PBEsol at r²SCAN's lattice predicts that the N–Sn complex (N_i–Sn_Si) in diamond cubic silicon (charge +1, Cs symmetry, local vibrational mode: the 2nd highest of 3) (remark: the structure may be metastable in r2SCAN) has a vibrational wavenumber in the harmonic approximation using a cell with 64 sites and a single k point of 785 cm^-1.

r2SCAN meta-GGA predicts that B on Si's site next to interstitial F in 4H-SiC (P63mc) (4H polytype, charge 0, Cs symmetry, local vibrational mode: the 2nd highest of 4, mostly of atoms other than the defect's F and B, in a phonon gap) (remark: its lab check passed, but had no case like this; the structure may be metastable in r2SCAN) has a harmonic frequency of 720 cm^-1.

r²SCAN+rVV10 predicts that the band of the skeletal bend at CH bonded to two C and Hf (the higher in wavenumber of 2 such; 2 modes per cell) at the reacting site after the step O-H* + Hf(MeCp)2Me(OMe) → O-Hf(MeCp)2(OMe)* + CH4 on α-cristobalite SiO2(101) with a single-silanol density of 4.9 nm⁻² (1.6 nm² surface cell) (remark: such values missed their lab check in r2SCAN+rVV10; the product may have lower forms) has a harmonic freq. (intensity-weighted avg.) of 872 cm^-1.

DFT (PBEsol) gives the band of the scissor of CH2 bonded to C and Si (one mode per cell) at the reacting site after the step N-H* + Si(nPr)Cl3 → N-Si(nPr)Cl2* + HCl on (0001)-oriented β-Si3N4 with 6.0 NH2 and 6.0 NH surface species per nm² (1.5 nm² surface cell) (remark: such values missed their lab check in r2SCAN+rVV10; the product may have lower forms) a harmonic vibrational frequency of 1360 cm^-1.

HSE06 at r²SCAN's lattice predicts that N on O's site next to Si on Ga's site in InGaZnO4 (P2/m) (Ga and Zn ordered in rows, charge +1, C1 symmetry, local vibrational mode: the 3rd highest of 4) (remark: its lab check passed, but had no case like this) has a harmonic frequency of 790 cm^-1.

r²SCAN+rVV10 predicts that the band of the bend of OH bonded to two Zr (the higher in wavenumber of 2 such; 6 modes per cell) on hydroxylated monoclinic ZrO2(-111), with 4.5 bridging OH per nm² (1.3 nm² cell) (remark: such values missed their lab check in r2SCAN+rVV10) has a harmonic freq. (intensity-weighted avg.) of 775 cm^-1 and a harmonic wavenumber after deuteration (H → D) of 580 cm^-1.

rev-vdW-DF2 gives the band of the skeletal bend at Al bonded to six O (mixed with the Hf-O stretch of O bonded to two Al and Hf; Al-O stretch of O bonded to two Al and Hf; one mode per cell) at the reacting site before the step O-H* + O-HfCl3* → (O)2HfCl2* + HCl (earlier: HfCl4 binds at O-H and loses Cl as HCl) on hydroxylated α-Al2O3(0001), with 15.3 bridging OH per nm² (1.4 nm² cell) (remark: such values missed their lab check in r2SCAN+rVV10) a harmonic vibrational frequency of 734 cm^-1.

r²SCAN+rVV10 gives a gain peak (mostly the antisymmetric deformation of CH3 bonded to Si; the higher in wavenumber of 2 such) in the infrared difference spectrum (after less before, reacting groups only, field normal to the surface, 20 cm-1 line width) of the step O-H* + SiMe3Cl → O-SiMe3* + HCl on hydroxylated monoclinic HfO2(-111), with 2.3 terminal OH and 2.3 bridging OH per nm² (1.3 nm² cell) (remark: such values missed their lab check in r2SCAN+rVV10; the product may have lower forms) a harmonic vibrational frequency of 1483 cm^-1.

r²SCAN+rVV10 gives the band of the skeletal bend at OH bonded to three In (mixed with the skeletal bend at In bonded to six O; one mode per cell) at the reacting site after the step O-H* + HfCl4 → O-HfCl3* + HCl on hydroxylated bixbyite-type In2O3(111) (3.4 bridging OH nm⁻²) (1.8 nm² surface cell) (remark: such values missed their lab check in r2SCAN+rVV10; the product may have lower forms; less sure, as it couples to atoms that were held) a harmonic vibrational frequency of 396 cm^-1 and a harmonic wavenumber after deuteration (H → D) of 382 cm^-1.